First-principles data

Compound	Space group	System	Functional	Remark	Result
amorphous mixed oxide of indium, gallium and zinc in the atomic proportions 1:1:2	-	O atom (bonded to 2 In and 2 Zn; 3.58 Å from the defect) at interstitial H (charge -1; as a hydroxyl; nearest metals Ga at 2.3 Å, Ga at 2.4 Å, In at 2.8 Å, In at 2.8 Å and Zn at 2.9 Å)	LAK on r2SCAN geometries	such values missed their lab check; a learned potential made the glass; it may ionize in a larger cell; metals trap two of the electrons, and in HSE06 such forms are almost never as stable as charge +1; includes a lasting rearrangement of the glass	electric quadrupole coupling constant C_Q of the O-17 nucleus 2.14 MHz
reaction Al(C2H5)3* + ZrCpCl3* → Al(C2H5)3Cl* + ZrCpCl2* on Al-terminated D023-ZrAl3(110)	-	-	optB88-vdW//rev-vdW-DF2	this method puts whole depositions too far uphill	surface reaction energy ΔE, each adsorbate in its own cell -0.16 eV
α-AlF3(01-12) at its sixfold site	-	reaction Al* + 3 F* + 3 SiBr4(g) → Al vacancy + AlBr3(g) + 3 SiFBr3(g) at a top Al atom (originally bonded to 6 F), 1.92 nm² cell	HSE06-D3(BJ)//r2SCAN+rVV10	r2SCAN+rVV10 missed its lab check on which materials etch	net reaction energy per atom removed 4.48 eV
interstitial Ti in amorphous HfAl2O5	-	charge state q = +2, lowest-energy site per supercell, averaged over supercells	DFT-r2SCAN	this method missed its lab check; a learned potential made the glass	distance from Ti to its nearest neighbor 1.93 Å
hydroxylated m-HfO2(001) (7.6 bridging OH nm⁻²)	-	reaction O-H* + O-Mg(C5H5)* → (O)2Mg* + CpH (later ligand exchange; following O-H* + MgCp2 → O-Mg(C5H5)* + CpH; the grafted Mg is bonded to two O and one OH of the surface), periodic cell with a 1.06 nm² cross section	HSE06-D3(BJ)//r2SCAN+rVV10	r2SCAN+rVV10 missed its lab check on barriers	reaction barrier 1.45 eV; E(TS) − E(adsorbed products) 0.27 eV
RhAl	Pm-3m	vacancy-assisted Ti migration, Al sublattice, paired with V_Al, rich limits at the elemental references or the onset of spontaneous vacancy formation, other compounds not considered	RPBE on r2SCAN geometries	the same calculation in r2SCAN missed its lab check; diffusion in real samples may be far faster	activation energy of diffusion with equilibrium vacancies, Rh-rich 2.47 eV; activation energy of diffusion with equilibrium vacancies, Al-rich 4.05 eV
DEZ precursor on the otherwise clean InAs(110) surface	-	molecular adsorption, coverage 0.64 nm⁻²	RPBE-D3//r2SCAN+rVV10	the same calculation in r2SCAN+rVV10 missed its lab check	E_slab+ads − E_slab − E_ads,free -0.77 eV
WO3(001) (monoclinic, initially bare) after O → S substitution at 0.9 nm⁻²	-	lateral cell area of 1.08 nm²	r2SCAN+rVV10	-	change in vacuum level on surface modification, aligned to the potential in the slab interior -0.23 eV
lanthanum- and scandium-doped Pca2_1 ZrO2 with the two dopants on 3.12% and 3.12% of the cation sites respectively and 1.56% of the O sites vacant for charge compensation	-	no applied stress, one quasirandom Zr30LaScO63 supercell, single-domain homogeneous reversal, Pbcm-mediated, O crossing from one side of the cation planes to the other	DFT-r2SCAN	the same calculation in r2SCAN+rVV10 missed its lab check; real films switch at far lower fields	intrinsic switching field from the maximum slope of the energy path, forward 14.8 MV/cm; intrinsic Ec from the steepest slope of the path (backward) 14.8 MV/cm
In-Zn-O in the amorphous phase (In:Zn at. ratio 1:3)	-	Zn atom (bonded to 4 O; 2.20 Å from the defect) at an O vacancy (charge +2; the missing O was bonded to 1 In and 3 Zn; nearest metals Zn at 2.2 Å, Zn at 2.2 Å, In at 2.6 Å, Zn at 2.6 Å and Zn at 3.5 Å)	DFT-r2SCAN	such values missed their lab check; a learned potential made the glass	QCC C_Q for Zn-67 20.6 MHz; quadrupolar asymmetry 0.14
amorphous mixed oxide of indium, gallium and zinc in the atomic proportions 1:3:2	-	Ga atom (with a share of the trapped electrons; neighbours O at 1.86, 1.87 and 1.92 Å; nearest metal Zn at 2.62 Å; 1.54 Å from the defect) at an O vacancy (charge 0; the missing O was bonded to 2 Ga and 1 Zn; nearest metals Ga at 1.5 Å, Ga at 1.5 Å, Zn at 2.0 Å, Ga at 2.9 Å and Zn at 3.5 Å)	HSE06 ΔSCF on r2SCAN geometries	not checked against measurements; a learned potential made the glass	Ga 2p core-level binding energy shift relative to the Ga average in the defect-free film 0.11 eV
single Ru adatom on Ru(0001) with 1/4 ML of adsorbed S	-	-	transition-state theory on RPBE	not checked against measurements; functionals disagree on its spin; the added element's arrangement is assumed; the prefactor is assumed, and may be tenfold off	hop frequency per pathway in the easiest direction at 25 °C 470 s⁻¹; hop frequency per pathway in the easiest direction at 100 °C 63000 s⁻¹; hop frequency per pathway in the easiest direction at 250 °C 1.8e+07 s⁻¹; hop frequency per pathway in the easiest direction at 400 °C 4.6e+08 s⁻¹
antiparallel bilayer of MgBr2 on GaSe sliding from AbbA BaC to AbbA CbA stacking	-	stacking written from the bottom layer up, anion sites capitalized, lattice mismatch fully accommodated by strain	optB86b-vdW	not checked against measurements; sensitive to the choice of valence shells	interlayer binding energy (in AbbA CbA stacking) 17.01 meV/Å²; energy barrier for interlayer sliding away from AbbA CbA stacking 13.03 meV per unit cell; sliding barrier per area (out of AbbA CbA stacking) 1.047 meV/Å²; barrier to interlayer sliding from the AbbA BaC stacking order 11.13 meV per unit cell; peak interlayer shear stress (out of AbbA CbA stacking) 237 MPa
reaction Ir(EtCp)(CO)2* → Ir(cyclo[C(CHCH3)CHCHCHCH])(CO)2* + H* on Ir(111) precovered with 5.6 NH per nm²	-	simulation cell of 1.61 nm² in the surface plane	harmonic transition-state theory on optB88-vdW//rev-vdW-DF2	the same calculation in rev-vdW-DF2 missed its lab check on clean surfaces' barriers; the layer has a lower arrangement that the search missed; the layer rearranges into a higher form than its reference, and a lower one may exist; the search may have missed a lower arrangement of the layer; may be too fast, as any rise to the separated fragments isn't counted	log10 of the probability of reaction per impinging gas molecule at 300 °C, provided the layer does not block it 0.0
MgZnO2 (Pmc21) with Hf on 6.25% of the Mg sites (1.3×10²¹ cm⁻³)	-	ordered alloy, periodic array of neutral dopants, at the undoped r2SCAN lattice, no spin-orbit coupling	TASK on r2SCAN geometries	not checked against measurements	number of free electrons per dopant atom 2
cuprite (Cu2O)	-	Cl incorporated on the O sublattice (ClO), spin-polarized, total moment 1 μB at charge state 0 and 0 μB at charge state -1, not the lowest-energy structure but a metastable one at charge state -1	r2SCAN + one-dimensional multiphonon theory with HSE06 coupling	it has rearranged away from the named sites; one charge is never the lowest (negative U); near or past the s-wave limit, so it only shows fast capture; such values missed their lab check badly, and real capture can be far faster	σn(T = 300 K) for direct multiphonon capture of an electron at a defect of charge 0 5e-14 cm²
CuAu-I ordered In0.5Ga0.5As	-	vanadium at an interstitial site, chemically ordered alloy, most stable configuration on the diffusion path	DFT-r2SCAN	not checked against measurements	lowest principal value of the elastic dipole tensor for q = +2, EF = E_VBM (positive = expansive) 1.5 eV; middle of the three eigenvalues of the elastic dipole P, charge state q = +2, Fermi level pinned at the VBM, P > 0 for expansion 5.5 eV; highest elastic dipole principal value for the defect with charge +2, Fermi level at the top of the valence band (expansion positive) 7.5 eV
fluorinated MgO(111), with 13.1 bridging F per nm²	-	recoil ejection of Mg from the surface, outward normal kick, Mg site with 3 Mg-O and 3 Mg-F bonds to the surface, 0.96 Å down from the uppermost atom, 0.91 nm² surface cell at 0 K	DFT-r2SCAN	not checked against measurements	unrelaxed removal energy of neutral Mg (all atoms fixed) 12.65 eV
reaction MoO2(acac)2* → MoO(acac)2* + O* on Mo(110) precovered with 1.1 acac per nm²	-	1.75 nm² cell, acac: acetylacetonate	RPBE//rev-vdW-DF2	the saddle has no imaginary mode on a rigid slab; the search may have missed a lower arrangement of the layer; the clean surface's value is doubtful	ΔETS relative to the clean surface (gas-phase reference for both) 0.41 eV
polar Pca2₁ phase of ZrO2 with 3.12 cat.% Si and 3.12 cat.% Ti	-	zero stress, one Zr30SiTiO64 special quasirandom structure (SQS)	DFT-HSE06	not checked against measurements; the polar phase is strongly distorted	mean electronic dielectric constant 4.65
bare zinc-blende ZnS(110)	-	C atom (bonded to H and 2 C; one of 3 alike) of intact adsorbed pyridine, surface coverage 0.82 nm⁻²	PBEsol ΔSCF on r2SCAN+rVV10 geometries	its lab check passed, but had no case like this; less sure, as electrons probably drifted into a level that the hole pulls down	C 1s binding energy (referenced to the vacuum level of the adsorbate-free surface, calibrated to one measured line) 290.82 eV
wurtzite AlN	P6_3mc	S–Ti defect pair (SN–TiAl), charge +1, spin 1/2, about Cs symmetry, nucleus: Ti with 4 N at 1.91 to 2.38 Å and 1 S at 2.36 Å, part of the defect and with the most spin	PBEsol on HSE06 geometries	transition-metal guests' couplings missed their lab check; much of the isotropic part may be the PAW potential's error; the orbital term is left out, and may be large	isotropic hyperfine parameter a for ⁴⁷Ti 27.7 MHz
diamond cubic Si	-	Se–Te defect pair (SeSi–TeSi), charge +2, atom: Si with 3 Si at 2.34 to 2.35 Å and 1 Se at 2.40 Å, 2.4 Å from the defect	HSE06 ΔSCF on r2SCAN geometries	such values missed their lab check; one k-point can split like atoms by about 0.3 eV; the frozen core may make Si's shifts 10 to 20% too large	ΔBE(Si 2p) vs. defect-free bulk 1.30 eV
Co-for-Ru substitution at the Σ9 (221)[1-10] STGB of CsCl-type RuAl	-	Γ = 1/0.80 atoms/nm²	DFT-PBEsol	not checked against measurements	segregation energy at the most stable site, relative to a substitutional site in bulk RuAl (negative = favorable segregation) 0.26 eV